First-principles data

compound  symmetry  theory  highest zone-centre vibration of the computed cell [cm⁻¹]  energy of mixing from CoSi and CoGe in the P213 structure [meV/atom]
ordered CoSi₀.₂₅Ge₀.₇₅  R3  r2SCAN meta-GGA  395.5  20.05